wurtzite gallium nitride in P6$_{3}$mc, manganese–vacancy defect pair (MnGa–VN)
functional: HSE06
binding energy for E$_{F}$ at the VBM (energy cost of separating the pair): -0.65 eV
binding energy for E$_{F}$ at midgap (energy cost of separating the pair): 1.26 eV
binding energy for E$_{F}$ at the CBM (energy cost of separating the pair): 1.27 eV
binding energy for neutral defects (energy cost of separating the pair): 2.75 eV

γ′-AlCu$_{3}$, (010) slab, terminated by 2 Cu, with CuAl beneath
functional: r²SCAN
WF: 4.64 eV